First-principles data

PBEsol on HSE06 geometries gives interstitial C in monoclinic HfO2 (space group P21/c) (charge +3, spin 1/2, about C1 symmetry, nucleus: Hf with 7 O at 2.01 to 2.33 Å, 4.52 Å from the atom with the most spin) (remark: this charge is never the stable one; the isotropic part lacks core polarization) a ¹⁷⁷Hf isotropic hyperfine parameter a_iso of 14.8 MHz and an axial part (A∥ − A_iso)/2 of the ¹⁷⁷Hf hyperfine tensor of 1.16 MHz.